Calculated properties

compound  case  theory  remark  Co 2p3/2 core-level binding energy (CLBE, Fermi-level reference, aligned to one measured peak) [eV]
Mo(110) slab with a p(2×1) array of O adatoms in threefold-coordinated hollows (½ monolayer)  Co atom (in C12H10Co2O6; bonded to 6 C and Co) of reacted dicobalt hexacarbonyl tert-butylacetylene (rearranged), at a coverage of 0.55/nm²  RPBE ΔSCF on r2SCAN+rVV10 geometries  its lab check passed, but had no case like this; its calibration, in a metal, may not carry over; other products may be lower; less sure for a transition metal in a compound  780.54
bare Ir(111) surface  Co atom (in C10H9Co2O4; bonded to 3 C and Co, and to 2 Ir of the surface; one of 2 alike) of reacted dicobalt hexacarbonyl tert-butylacetylene (split into C10H9Co2O4 (on Ir), 2 × CO (on Ir) and H (on Ir)), at a coverage of 0.63/nm²  PBEsol ΔSCF on r2SCAN+rVV10 geometries  its lab check passed, but had no case like this; its calibration, in a metal, may not carry over; other products may be lower; less sure for a transition metal in a compound  778.73
bare Co(0001) surface  surface Co atom (bonded to 9 Co, and to O and C of the adsorbate; 0.1 Å above the adsorbate-free surface's top heavy atom; one of 3 alike) beside intact adsorbed W(CO)6, at a coverage of 1.19/nm²  RPBE ΔSCF on r2SCAN+rVV10 geometries  its lab check passed, but had no case like this; its calibration, in a metal, may not carry over; at best metastable, as a reacted form is lower; about the mean of a spin-split line  778.10